{"compound": "thermal ALD of Co on Co(0001) from CoCp2, then H2O", "system": "doses: 10 Pa for 2 s then 100 Pa for 10 s, with 5 s purges", "method": "a mean-field microkinetic model on r²SCAN+rVV10//rev-vdW-DF2 (worse than guessing on published processes)", "remark": "this model missed its lab check; the model has no sink for the precursor's carbon, so any that stays limits growth; self-limited growth, with solid C favoured", "net Co growth per cycle (300 °C) [atoms/nm²]": 1.3}
{"compound": "thermal ALD of CoSi2 on Si-terminated CoSi2(111) from Co(CH2CHCH2)(CO)3, then SiCl4, then H2", "system": "doses: 10 Pa for 2 s then 100 Pa for 10 s then 100 Pa for 10 s, with 5 s purges", "method": "a mean-field microkinetic model on r²SCAN+rVV10//rev-vdW-DF2 (worse than guessing on published processes)", "remark": "this model missed its lab check; growth from the precursor alone may be false; the model has no sink for the precursor's carbon, so any that stays limits growth; self-limited growth, off the film's composition, with solid C favoured", "net Co growth per cycle (200 °C) [atoms/nm²]": 0.63, "net Si growth per cycle (200 °C) [atoms/nm²]": 0.00}